DFT results

reaction MoO2I2(g) + H2(g) → Mo(s) + O2(g) + 2 HI(g)
functional: CCSD(T) with measured sublimation enthalpies
reaction enthalpy at 298 K: 4.57 eV